Computed values

At the r2SCAN+rVV10 level, the reaction O-H* + (O)2AlCl* → (O)3Al* + HCl (later ligand exchange; following O-H* + AlCl3 → O-AlCl2* + HCl and then O-H* + O-AlCl2* → (O)2AlCl* + HCl; the grafted Al is bonded to two O and one OH of the surface) on amorphous SiO2 with 4.1 OH per nm² (1.45 nm² cell) (remark: one patch of a glass that a learned potential made) shows a TS distance between the H and Cl atoms that become bonded of 1.32 Å, a transition-state interatomic distance of the O–H bond broken in the reaction of 1.85 Å, a transition-state interatomic distance of the Al–Cl bond broken in the reaction of 2.46 Å and a ν$_{i}$(TS), lower bound of 74 cm-1.